Calculated properties

According to RPBE//rev-vdW-DF2, the elementary step AlH<sub>2</sub>Cl* + * → AlHCl* + H* on Mo(110) (remark: this method puts whole depositions too far uphill) has a ΔE<sub>r</sub> (each adsorbed species calculated separately) of -0.25 eV. According to optB88-vdW//rev-vdW-DF2, the reaction CH3C(CH2)(CH3)N* → CH3C(CH3)N* + CH2* on Si-terminated TaSi2(10-12) (remark: not checked against measurements; the surface itself rearranges) has a ΔE<sub>r</sub> (each adsorbed species calculated separately) of 0.39 eV. At the RPBE//rev-vdW-DF2 level, the reaction Rh(CH2CHCH2)* + O* → Rh(CH2CHCH)* + OH* on Rh(111) (remark: this method puts whole depositions too far uphill) shows a ΔE<sub>r</sub> (each adsorbed species calculated separately) of 0.61 eV. At the RPBE//rev-vdW-DF2 level, the reaction Al(dmap)Cl* → Al(dmap)* + Cl* on Al/Ni-terminated NiAl(110) (dmap: 1-dimethylamino-2-propoxide) (remark: this method puts whole depositions too far uphill) shows a ΔE<sub>r</sub> (each adsorbed species calculated separately) of 0.73 eV. At the RPBE//rev-vdW-DF2 level, the reaction SiBr3Cl* → SiBr2Cl* + Br* on Si-terminated C49-TiSi2(021) (axes a < c < b) (remark: not checked against measurements) shows a ΔE<sub>r</sub> (each adsorbed species calculated separately) of -0.79 eV. According to r2SCAN+rVV10//rev-vdW-DF2, the reaction Co(tmeda)Cl2* + SiCl3* → Co(tmeda)Cl* + SiCl4* on Co/Si-terminated CoSi(100) (tmeda: tetramethylethylenediamine) (remark: this method puts whole depositions too far uphill; the energy of spin polarization is rev-vdW-DF2's; the slab's lower magnetic state isn't used) has a ΔE<sub>r</sub> (each adsorbed species calculated separately) of 1.47 eV. According to r2SCAN+rVV10//rev-vdW-DF2, the reaction C2H4* → CH2CH* + H* on Ru(10-15) (remark: not checked against measurements) has a ΔE<sub>r</sub> (each adsorbed species calculated separately) of -0.17 eV. At the r2SCAN+rVV10//rev-vdW-DF2 level, the reaction CH4* → CH3* + H* on Ir(111) precovered with 5.8 I per nm² (1.03 nm² cell) (remark: not checked against measurements) shows a ΔE<sub>r</sub> (each adsorbed species calculated separately) of -0.07 eV.